DFT results

- metathesis reaction AlH(CH3)2 + Si2H6 → AlH2(CH3) + CH3SiH2SiH3 in the gas phase: ωB97X-D3(BJ) ΔS‡(298 K, 1 bar) relative to separated reactants on the singlet surface -179.6 J/(mol K), zero-point energy correction to the activation enthalpy from separated reactants (singlet pathway) 12.7 kJ/mol
- reaction 1/2 Mo3Si(s) + MoOCl4(g) → 2 MoCl2(s) + 1/2 SiO2(s) + 1/2 Mo(s): optB88-vdW//rev-vdW-DF2 (remark: this method missed its lab check, putting depositions too far uphill) ΔE_rxn (electronic) -3.91 eV, reaction free energy at 200 °C with each gas at 1 bar -2.71 eV, reaction free energy at 300 °C with each gas at 1 bar -2.48 eV, reaction free energy at 400 °C with each gas at 1 bar -2.25 eV
- amorphous ternary oxide containing indium and gallium in a mole ratio of 1 to 5, O atom (bonded to 1 In and 2 Ga; 3.73 Å from the defect) at interstitial H (charge -1; as H on metal; nearest metals Ga at 1.5 Å, Ga at 2.8 Å, Ga at 3.1 Å, Ga at 3.3 Å and In at 3.4 Å): r²SCAN (remark: not checked against measurements; a learned potential made the glass; usually not the lowest form at this charge; without the cell's charged background, about 0.2 eV higher per unit of positive charge; with the core hole its sign may differ) initial-state O 1s core-level binding energy shift relative to the O average in the defect-free film 0.23 eV, initial-state oxygen 1s core-electron binding energy minus that of the same atom without the defect 0.04 eV
- monoclinic HfO2 (P21/c), interstitial H next to interstitial N, charge -1, spin 1/2, about C1 symmetry, nucleus: O with 4 Hf at 2.10 to 2.28 Å and 1 H at 2.20 Å, 2.58 Å from the atom with the most spin: HSE (remark: this charge is never the stable one) site-projected net spin of p character (PAW sphere) 0.012 electrons
- amorphous SiO2 with 4.1×10¹⁴ OH/cm², MoOCl4 adsorbed on a full inhibitor layer of bis(dimethylamino)dimethylsilane (bound by SiMe2(NMe2)2 + H* → SiC4H12N* + C2H7N; 2.1 per nm²), lateral cell area: 1.45 nm²: rev-vdW-DF2//r²SCAN+rVV10 (remark: not checked against measurements; one patch of a glass that a learned potential made; the adsorbed precursor is ionized, so this holds only at about one per cell; the slab has a lower form) molecular E_ads, negative for exothermic adsorption -0.81 eV
- monoclinic Ga2O3, point defect N_O, charge +2, at a 3-fold site of O, C1 symmetry, atom: the defect's N, with 1 O and 2 Ga as neighbours: r²SCAN Einstein wavenumber ν̃_E in the stiffest direction with the remaining atoms held fixed 839 cm⁻¹, Einstein wavenumber along the intermediate principal axis (all other atoms fixed) 653 cm⁻¹, Einstein wavenumber along the softest principal axis (all other atoms fixed) 365 cm⁻¹
- Ir–Cl bond cleavage in adsorbed IrCl on Ir(111), leaving Ir* and Cl*: harmonic transition-state theory on optB88-vdW//rev-vdW-DF2 (remark: the same calculation in rev-vdW-DF2 missed its lab check on barriers) log10 of the forward rate constant in s⁻¹ at 200 °C 0.9, log10 of the forward rate constant in s⁻¹ at 300 °C 2.9, log10 of the forward rate constant in s⁻¹ at 400 °C 4.3, lg(k_rev/s⁻¹) at 300 °C, site-normalised, unit coverages 11.3
- boron–niobium neutral-atom pair in isolation, lowest state identified, atoms colliding head-on, vs. initial relative kinetic energy: scalar-relativistic CCSD(T) (remark: not checked against measurements) minimum approach distance at an energy of 1 eV 1.416 Å, minimum approach distance at an energy of 3 eV 1.350 Å, minimum approach distance at an energy of 10 eV 1.214 Å, minimum approach distance at an energy of 30 eV 1.025 Å, minimum approach distance at an energy of 100 eV 0.793 Å, minimum approach distance at an energy of 300 eV 0.578 Å
- gaseous OsO3F, name: fluorotrioxoosmium: ωB97X-D3(BJ) widest angle at osmium between two Os–O bonds 118 degrees
- Y-substituted polar orthorhombic HfO2 with Y on 6.25% of cation sites and 1.56% of the O sites vacant to compensate it, (001) film, -2% biaxial strain, one Hf30Y2O63 SQS: r²SCAN+rVV10 Q_Bader(Y), mean 2.23 e, Q_Bader(Hf), mean 2.72 e, Q_Bader(O), mean -1.37 e
- boron–chromium neutral-atom pair in isolation, lowest-energy electronic state found: scalar-relativistic r²SCAN excitation energy from the lowest to the next electron configuration found at 1.1 Å 0.72 eV, excitation energy from the lowest to the next electron configuration found at 1.2 Å 0.39 eV, excitation energy from the lowest to the next electron configuration found at 1.3 Å 0.32 eV, excitation energy from the lowest to the next electron configuration found at 1.4 Å 0.37 eV, excitation energy from the lowest to the next electron configuration found at 1.5 Å 0.42 eV, excitation energy from the lowest to the next electron configuration found at 1.6 Å 0.07 eV
- one adsorbed Mo atom on a (111)-oriented Rh substrate compressed by 3% along both in-plane directions: GGA-PBEsol (remark: the same calculation in r2SCAN+rVV10 missed its lab check on metal adatoms) Ead, free-atom reference (negative for exothermic adsorption) -5.346 eV